First-principles data

r²SCAN predicts that Ni at the coincidence interface of Ir(111) with β-Si3N4(0001) (one solute atom per 1.60 nm², matched at 25:3 surface cells, rotated by 30°, Si3N4 strained by 3.2% and 3.2%) (remark: not checked against measurements; an idealized interface, with no sites tried inside the Si3N4) has a segregation energy from a substitutional site in bulk Ir (negative if bound) (most stable site) of -0.53 eV. PBEsol ΔSCF on r2SCAN+rVV10 geometries gives an N atom (in C8H19N2Ta; bonded to 2 C and Ta) of the adsorbed product of the step O-H* + O-Ta(NtBu)(NEt2)2* → (O)2Ta(NtBu)(NEt2)* + HNEt2 (earlier: Ta(NtBu)(NEt2)3 binds at O-H and loses NEt2 as HNEt2) on a-InGaZnO4 (6.9 OH/nm²) (surface concentration Γ = 0.86 nm⁻²) (remark: its lab check passed, but had no case like this; one small patch, and a learned potential made the glass; the surface is metastable, as it has a lower form; the product may have lower forms) a core-level N 1s binding energy (from the vacuum level of the adsorbate-free surface, calibrated to one measured line) of 402.23 eV. RPBE on r2SCAN geometries predicts that vacancy-assisted Cd migration in titanium monosilicide (TiSi) (space group Pnma, #62) (replacing silicon, paired with a silicon vacancy, with b < c < a) (remark: the same calculation in r2SCAN missed its lab check; an upper bound) has an activation energy of diffusion at a fixed vacancy concentration of 2.78 eV. r2SCAN+rVV10 predicts that an unsupported w-ZnO(0001) film (P6_3mc, 7 cation layers) (2×2 slab, 2 OH⁻ on the positive face and 2 H⁺ on the negative face, 1 Be on the Zn sublattice per 36 Å² cell, in the outermost cation layer next to the H⁺-covered face) (remark: not checked against measurements) has a solution energy (taking up wurtzite BeO and giving off wurtzite ZnO) of 0.378 eV per Be. r²SCAN gives the S_O defect in β-gallium oxide (O site with 3 Ga ligands, mean bond length 1.91 Å, net spin moment 1 μB when the charge is +3 and 0 μB when it is +2) (remark: one charge is never the lowest (negative U); one charge would lose its carrier to a band; the host also self-traps holes; from an extrapolated curve; such barriers missed their lab check, and real ones can be far lower) a Marcus capture barrier (hole capture at charge +2) of 0.35 eV. HSE06 ΔSCF on r2SCAN+rVV10 geometries gives a Cl atom (in Cl2MoO2; bonded to Mo; one of 2 alike) of reacted MoO2Cl2 (turned into Cl3MoO2 (with Cl from the slab, on Si)) on Si0.5Ge0.5(100)-(2×1), with one Cl on each dimer atom (coverage 0.82 per nm²) (remark: its lab check passed, but had no case like this; one random arrangement of the alloy; other products may be lower; less sure, as electrons probably drifted into a level that the hole pulls down) a core-level Cl 2p3/2 binding energy (from the vacuum level of the adsorbate-free surface, calibrated to one measured line) of 203.95 eV. HSE06 gives Se_P-V_P in indium phosphide (InP) (charge +1, spin 1/2, about C1 symmetry, nucleus: P with 4 In at 2.55 to 2.56 Å, 2.56 Å from the atom with the most spin) (remark: this charge is never the stable one) a net spin on the atom (in its Voronoi cell) of 0.052 electrons, a net s spin on the atom (in its PAW sphere) of 0.005 electrons, a net p spin on the atom (in its PAW sphere) of 0.024 electrons and a net d spin on the atom (in its PAW sphere) of 0.001 electrons. r²SCAN gives tantalum disilicide (TaSi2) (space group P6222, #180) (C40 phase, under uniaxial tensile stress along [0001]) a volume change (at 15% tensile strain) of 9.6 %. ωB97M-V with measured sublimation enthalpies and rev-vdW-DF2's formation energy of the solid gives the reaction 5 MoO2Br2(g) + 18 SiH3N(CH3)2(g) → Mo5Si3(s) + 18 HN(CH3)2(g) + 5 SiBr2(g) + 10 SiO(g) + 18 H2(g) (remark: this method missed its lab check) a reaction enthalpy at 298 K of 9.33 eV. r2SCAN ΔSCF gives an O atom (neighbours Zn at 1.91 Å (which has 4 O), Zn at 1.93 Å (4 O), In at 2.15 Å (4 O); 3.33 Å from the defect) at an O vacancy holding one H (charge -1; as H on metal; the missing O was bonded to 3 In and 1 Zn; nearest metals In at 1.6 Å, In at 2.0 Å, Zn at 2.3 Å, In at 2.7 Å and In at 3.6 Å) in amorphous In-Zn oxide (In:Zn = 1:3) (remark: not checked against measurements; a learned potential made the glass; it may ionize in a larger cell; metals trap two of the electrons, and in HSE06 such forms are almost never as stable as charge +1; without the cell's charged background, about 0.2 eV higher per unit of positive charge) a core-level O 1s binding-energy shift (relative to its element's mean in the defect-free film) of -1.40 eV. r2SCAN+rVV10//rev-vdW-DF2 predicts that the reaction Cu(dmap)2(g) + [AlCl3]2(g) + 3 H2(g) → CuAl2(s) + Hdmap(g) + CH3N(CH3)CH2C(CH3)O(g) + 6 HCl(g) (Hdmap: 1-dimethylamino-2-propanol, dmap: 1-dimethylamino-2-propoxide) (remark: this method missed its lab check, putting depositions too far uphill) has an electronic reaction energy of 6.87 eV, a reaction free energy with each gas at 1 bar (200 °C) of 4.28 eV, a reaction free energy with each gas at 1 bar (300 °C) of 3.76 eV and a reaction free energy with each gas at 1 bar (400 °C) of 3.24 eV. r2SCAN+rVV10 predicts that cubic rocksalt (B1) AlN with indium and lutetium substituting 4.17% and 4.17% of the cations, respectively (zero stress, one Al44In2Lu2N48 special quasirandom structure (SQS)) (remark: this method missed its lab check) has an energy relative to the wurtzite phase of 351.8 meV per formula unit. rev-vdW-DF2 predicts that an ordered monolayer of the carboxylic acid C5H10O2 (R-COOH → RCOO* + H*, R = butyl, H* on a surface anion) on unmodified GaN (10-10) surface (molecules packed at 2.43 per nm², 2 to a cell) (remark: not checked against measurements) has a reaction energy per molecule (from the uncoated surface and the gas, negative if favourable) of -3.70 eV and a reaction energy per area (from the uncoated surface and the gas, negative if favourable) of -9.0 eV/nm². PBEsol on HSE06 geometries gives O_P-Te_P in gallium phosphide (GaP) (charge +1, spin 1/2, about C1 symmetry, nucleus: Ga with 3 P at 2.36 to 2.37 Å, with the most spin) (remark: this charge is never the stable one; the isotropic part lacks core polarization) an isotropic ⁶⁹Ga hyperfine coupling a of 1192 MHz and an axial ⁶⁹Ga hyperfine coupling b (A∥ = a + 2b) of 64.8 MHz. ωB97X-D3(BJ) predicts that gaseous GaCp3⁻ (doublet, anion of: tris(cyclopentadienyl)gallium) has a zero-point energy of 6.776 eV. r²SCAN predicts that the K_i defect in wurtzite beryllium oxide (space group P63mc, #186) (remark: a lower state may be missing) has a unpaired electrons (charge +1) of 0.0, a unpaired electrons (charge 0) of 1 and a local moment on the K atom (charge 0, in its PAW sphere) of 0.00 μB.